{"formula": "amorphous SiO2 with 4.1 OH per nm²", "case": "reaction O-H* + HfCl4 → O-HfCl3* + HCl at a full inhibitor layer of 1,2,4-triazole (bound by triazole + OH* → C2H2N3* + H2O; 3.4 per nm²), 1.45 nm² cell", "xc": "r2SCAN+rVV10", "remark": "not checked against measurements; one patch of a glass that a learned potential made; the slab has a lower form", "TS energy relative to separated reactants [eV]": 0.84, "transition-state energy relative to the adsorbed state [eV]": 2.42, "ETS(inhibited) − ETS(uninhibited), each at its best site [eV]": 1.57, "reaction energy with the products still adsorbed, referenced to the separated reactants [eV]": 0.42, "reaction energy to the fully separated products, referenced to the separated reactants [eV]": 0.40}